| Compound | Space group | System | Theory | Result |
|---|---|---|---|---|
| Au2Cu2In | P3m1 | - | WC | calculated band gap 0.0 eV |
| Ge2SiC | P3m1 | at 16 GPa | LAK | volume 16 Å³/atom |